## the reaction AlHCl2* → AlCl2* + H* on Al/Ni-terminated NiAl(110)
rev-vdW-DF2 results
dTS(Al-H), breaking bond: 2.46 Å
magnitude of the imaginary frequency at the transition state in the rigid-slab approximation: 266 cm⁻¹
net charge on the adsorbate at the saddle point (Bader partitioning): -0.07 e
change in forward activation energy on including zero-point energy: -0.05 eV

## AlH(CH3)Cl* → Al(CH3)Cl* + H* on Al/Co-terminated CoAl(110)
rev-vdW-DF2 results
dTS(Al-H), breaking bond: 2.37 Å
magnitude of the imaginary frequency at the transition state in the rigid-slab approximation: 378 cm⁻¹
net charge on the adsorbate at the saddle point (Bader partitioning): 0.06 e